Simulation summary

According to DFT-HSE06, CsPaOBr4 [#12] has a calculated band gap of 3.70 eV.
At the r2SCAN+rVV10 level, CdC4O4·2H2O [#14] shows an electron density of states mass of 0.85 m_e, an effective density of conduction states at 300 K of 2e+19 per cm³, a distance to the next conduction band of 0.14 eV, a hole mass of 2.8 m_e, a hole density of states mass of 5.6 m_e and an effective density of valence states at 300 K of 3.3e+20 per cm³.
According to r2SCAN+rVV10, fcc Ar [Fm-3m] has an electrons per atom (filled shells, Ar 3p) of 6.0 and a band centre from the valence band top (filled shells, Ar 3p) of -0.59 eV.
According to DFT-r2SCAN, Mg3TaPt4 [P4/mmm] has an elastic constant (C11) of 285 GPa, an elastic constant (C12) of 71.2 GPa, an elastic constant (C13) of 122 GPa, an elastic constant (C33) of 202 GPa, an elastic constant (C44) of 96.0 GPa and an elastic constant (C66) of 59.4 GPa.
According to DFT-r2SCAN, PdPt3B2 [#6] has an energy of formation of -0.30 eV per atom.
At the DFT-HSE06 level, CaTbCuSe2S [#63] (remark: 4f levels left out) shows a calculated least direct gap of 2.23 eV.
According to DFT-r2SCAN, HfNiCuAl [P63mc] has an electrons per atom (filled shells, Hf 5d) of 3.2, a band centre from the Fermi level (filled shells, Hf 5d) of -2.65 eV, an electrons per atom (filled shells, Ni 3d) of 8.8, a band centre from the Fermi level (filled shells, Ni 3d) of -2.31 eV, an electrons per atom (filled shells, Cu 3d) of 9.6 and a band centre from the Fermi level (filled shells, Cu 3d) of -3.86 eV.
At the DFT-r2SCAN level, LaSc2Zr [#47] shows a permittivity at 633 nm (ε1) of -5.7 and a permittivity at 633 nm (ε2) of 18.
At the DFT-HSE06 level, LaEuCoH6 [F-43m] shows a calculated band gap of 0.00 eV.
According to r2SCAN+rVV10, RbTl2TaSe4 [#121] has an energy of formation of -0.90 eV per atom.
At the DFT-r2SCAN level, Mg2InAl [#166] shows a unscreened plasma energy of free electrons of 8.98 eV, a least unscreened plasma energy over polarisations of 8.07 eV, a lowest plasmon of 12.08 eV, a plasmonic quality −ε1/ε2 at 633 nm of 0.78, a sunlight absorbed by an opaque piece of 15 % and a daylight through a 10 nm film of 13 %.
At the r2SCAN shifted to the HSE06 gap + spin-orbit coupling level, AgBi2CuO2S2 [P-4m2] shows a refractive index at 589 nm (across c) of 4.07 and a refractive index at 589 nm (along c) of 3.88.
According to DFT-r2SCAN, Sr3Pt7Au2 [#166] has an interband ε2 (0.5 eV) of 53, an interband ε2 (0.75 eV) of 24, an interband ε2 (1 eV) of 30, an interband ε2 (1.25 eV) of 38, an interband ε2 (1.5 eV) of 35 and an interband ε2 (2 eV) of 22.
According to DFT-r2SCAN, TaV2Au2 [#139] has a unscreened plasma energy of free electrons of 3.49 eV, a lowest plasmon of 12.84 eV, a sunlight absorbed by an opaque piece of 42 %, a daylight through a 10 nm film of 16 % and a mean interband ε2 from 800 to 2500 nm of 36.
At the DFT-r2SCAN level, Ni3VS4 [#215] shows a mean Bader basin volume (Ni) of 12.8 Å³, a mean Bader basin volume (V) of 8.9 Å³ and a mean Bader basin volume (S) of 24.1 Å³.
According to DFT-r2SCAN, CaAg2Zn [#63] has a nearest neighbours (Ag–Zn) of 2.55 Å and a nearest neighbours (Ca–Ag) of 3.22 Å.